Simulation summary

Zr solute at the Σ13 (320)/[001] symmetrical tilt grain boundary of fcc Cu, one solute per 0.69 nm² of GB, occupying the most loosely packed Cu site | r2SCAN (remark: this method missed its lab check) | segregation energy ΔE_seg from a bulk Cu substitutional site (negative if bound) -1.29 eV